Computed values

With DFT-LDA, we obtain for Mn$_3$Pt (space group P6$_3$/mmc, #194) (+4.5% uniaxial strain along [1-100], other dimensions held) (remark: doubtful) an energy relative to the unstrained cell of 33.27 meV/atom.

With r²SCAN, we obtain for ordered Hg$_{0.25}$Mg$_{0.75}$S$_{0.5}$Se$_{0.5}$ (space group P3m1, #156) (-3% biaxial strain in the (11-20) plane) an energy relative to the unstrained cell of 10.42 meV/atom and a mean in-plane stress, positive in tension of -2.062 GPa.

With CHGNet 0.3.0+D3(BJ) (machine-learned potential), we obtain for TiSn$_2$S$_6$ (space group P$\bar{3}$m1, #164) (-0.8% biaxial strain in the (0001) plane) an energy relative to the unstrained cell of 0.929 meV/atom and a mean in-plane stress, positive in tension of -0.946 GPa.

Calculations on LaLuO3 (space group P3m1) (+0.5% biaxial strain in the (0001) plane) with MACE-MPA-0 (machine-learned potential) yield an energy relative to the unstrained cell of 0.486 meV/atom and a mean in-plane stress, positive in tension of 1.066 GPa.

With PET-OMAD-S (machine-learned potential), we obtain for WV$_3$Si$_2$Ge$_2$ (space group Pm, #6) (+4.5% shear strain between [010] and [100]) an energy relative to the unstrained cell of 0.421 meV/atom and a shear stress of 0.251 GPa.

Calculations on Ba$_2$TiRuO$_6$ (space group P4/mmm, #123) (-3% biaxial strain in the (001) plane, other dimensions held) with GGA-PBEsol (remark: doubtful) yield an energy relative to the unstrained cell of 35.51 meV/atom.

Calculations on In2AlN3 (space group Cmc21) (+2.25% biaxial strain in the (100) plane, other dimensions held) with SevenNet-0 (machine-learned potential) yield an energy relative to the unstrained cell of 15.05 meV/atom and a mean in-plane stress, positive in tension of 7.202 GPa.

Calculations on ordered Hf$_{0.5}$Ti$_{0.5}$Si$_{0.5}$Ge$_{0.5}$ (space group Pm, #6) (-2% biaxial strain in the (001) plane) with MACE-MPA-0 (machine-learned potential) yield an energy relative to the unstrained cell of 10.80 meV/atom and a mean in-plane stress, positive in tension of -5.231 GPa.

Calculations on ordered Ta$_{0.5}$Nb$_{0.5}$P (space group Imm2, #44) (+1.5% uniaxial strain along [010]) with PET-MAD-S 1.6 (machine-learned potential) yield an energy relative to the unstrained cell of 2.600 meV/atom and a uniaxial stress, positive in tension of 3.502 GPa.

With PET-MAD-S 1.6 (machine-learned potential), we obtain for MgCd$_2$S$_3$ (space group P6$_3$mc, #186) (+1% biaxial strain in the (10-10) plane) an energy relative to the unstrained cell of 1.168 meV/atom and a mean in-plane stress, positive in tension of 0.771 GPa.

Calculations on AlBN2 (space group P3m1) (-1.2% biaxial strain in the (0001) plane) with GGA-PBEsol yield an energy relative to the unstrained cell of 4.347 meV/atom and a mean in-plane stress, positive in tension of -7.020 GPa.

Calculations on ordered NiGe$_{0.25}$Si$_{0.75}$ (space group Pm, #6) (+0.5% uniaxial strain along [100]) with GFN1-xTB (tight binding) (remark: doubtful: it relaxed to a cell whose proportions differ from the given one's by over 8%) yield an energy relative to the unstrained cell of 0.060 meV/atom and a uniaxial stress, positive in tension of 0.367 GPa.

Calculations on ordered W$_{0.5}$Mo$_{0.5}$S$_{1.25}$Se$_{0.75}$ (space group P3m1, #156) (-3% biaxial strain in the (0001) plane) with PBE+D3(BJ) yield an energy relative to the unstrained cell of 29.77 meV/atom and a mean in-plane stress, positive in tension of -9.032 GPa.

With PET-OMat-S (machine-learned potential), we obtain for PtPdAuCd (space group P2/m, #10) (+3% biaxial strain in the (001) plane) an energy relative to the unstrained cell of 17.83 meV/atom and a mean in-plane stress, positive in tension of 5.171 GPa.

With GFN1-xTB (tight binding), we obtain for CuPt-ordered Ga2PAs (space group R3m) (-1.5% uniaxial strain along [0001]) an energy relative to the unstrained cell of 1.734 meV/atom and a uniaxial stress, positive in tension of -1.607 GPa.

With PET-MAD-S 1.6+D3(BJ) (machine-learned potential), we obtain for tungsten(IV) sulfide (WS$_2$) (space group P6$_3$/mmc, #194) (+2.4% biaxial strain in the (0001) plane) an energy relative to the unstrained cell of 21.22 meV/atom and a mean in-plane stress, positive in tension of 7.694 GPa.

Calculations on RuO4 (space group P-43n) (+1.2% biaxial strain in the (111) plane) with r2SCAN+D3(BJ) yield an energy relative to the unstrained cell of 0.017 meV/atom and a mean in-plane stress, positive in tension of 0.370 GPa.

With GGA-PBEsol, we obtain for LiNa$_2$CuSe$_2$ (space group P$\bar{6}$m2, #187) (-0.5% biaxial strain in the (0001) plane) an energy relative to the unstrained cell of 0.415 meV/atom and a mean in-plane stress, positive in tension of -0.634 GPa.

Calculations on rock-salt CsCl (space group Fm-3m) (-1% uniaxial strain along [110]) with revPBE+D3 yield an energy relative to the unstrained cell of 0.238 meV/atom and a uniaxial stress, positive in tension of -0.170 GPa.

With PET-OMat-S+D3(BJ) (machine-learned potential), we obtain for ordered GaTe$_{0.5}$Se$_{0.5}$ (space group P3m1, #156) (-0.8% biaxial strain in the (0001) plane) an energy relative to the unstrained cell of 1.034 meV/atom and a mean in-plane stress, positive in tension of -0.780 GPa.

With MACE-MPA-0 (machine-learned potential), we obtain for a 2D sheet of Pd$_5$AlI$_2$ (-1.5% uniaxial strain in its plane, at right angles to a shortest lattice vector) an energy relative to the unstrained cell of 1.023 meV/atom and a uniaxial stress, positive in tension of -1.023 N/m.

Calculations on h-boron nitride (space group P6$_3$/mmc, #194) (+1.5% biaxial strain in the (0001) plane) with rev-vdW-DF2 yield an energy relative to the unstrained cell of 12.90 meV/atom and a mean in-plane stress, positive in tension of 14.90 GPa.

With GFN1-xTB (tight binding), we obtain for In$_5$GaN$_6$ (space group Cm, #8) (+1.6% uniaxial strain along [001]) an energy relative to the unstrained cell of 0.983 meV/atom and a uniaxial stress, positive in tension of 1.207 GPa.

Calculations on ordered Hg$_{0.25}$Zn$_{0.75}$S (space group Pm, #6) (+2% biaxial strain in the (010) plane) with GGA-PBEsol yield an energy relative to the unstrained cell of 6.350 meV/atom and a mean in-plane stress, positive in tension of 2.465 GPa.